Calculated properties

CrUS4 (space group P2/m) | r2SCAN+rVV10 | Cr magnetic moment: 2.71 Bohr magnetons | U magnetic moment: 1.31 Bohr magnetons
NpPdBaTe3 (space group No. 11) | r2SCAN+rVV10 | Np magnetic moment: 3.76 Bohr magnetons
Al4Fe2Sc (space group No. 139) | DFT (r2SCAN) | Sc magnetic moment: 0.29 Bohr magnetons
AlCu2Y5 (space group No. 140) | DFT (r2SCAN) | Al magnetic moment: 0.05 Bohr magnetons
Co8NbZr3 (space group No. 160) | DFT (r2SCAN) | Nb magnetic moment: 0.15 Bohr magnetons
NiCu2K3F9 (space group No. 164) | r2SCAN+U | Cu magnetic moment: 0.75 Bohr magnetons | Ni magnetic moment: -1.71 Bohr magnetons
NpRb2Br4Cl2 (space group No. 12) | r2SCAN+rVV10 | Np magnetic moment: 2.87 Bohr magnetons
IrRhMnHf (space group No. 216) | DFT (r2SCAN) | Mn magnetic moment: 4.09 Bohr magnetons | Rh magnetic moment: 0.55 Bohr magnetons | Ir magnetic moment: 0.40 Bohr magnetons
CrCs2As2 (space group No. 72) | r2SCAN+rVV10 | Cr magnetic moment: 2.65 Bohr magnetons | As magnetic moment: -0.23 Bohr magnetons
NpTlRb2F8 (space group No. 119) | DFT (r2SCAN) | Np magnetic moment: 1.81 Bohr magnetons
Ag2MnAlTe4 (space group I-4) | r2SCAN+rVV10 | Mn magnetic moment: 4.18 Bohr magnetons | Te magnetic moment: -0.07 Bohr magnetons
CuPd9Fe2 (space group No. 123) | DFT (r2SCAN) | Fe magnetic moment: 3.55 Bohr magnetons
Sc2Y2Ge2N (space group No. 139) | DFT (r2SCAN) | Y magnetic moment: 0.09 Bohr magnetons | Sc magnetic moment: 0.07 Bohr magnetons
C14 ScFe2 (space group P63/mmc) | DFT (r2SCAN) | Sc magnetic moment: -0.73 Bohr magnetons
AgRaF6 (space group No. 166) | DFT (r2SCAN) | Ag magnetic moment: 0.46 Bohr magnetons | F magnetic moment: 0.08 Bohr magnetons
VNiRuPt (space group Pmmm) | DFT (r2SCAN) | V magnetic moment: -0.94 Bohr magnetons | Ni magnetic moment: 0.70 Bohr magnetons | Ru magnetic moment: 0.85 Bohr magnetons | Pt magnetic moment: 0.19 Bohr magnetons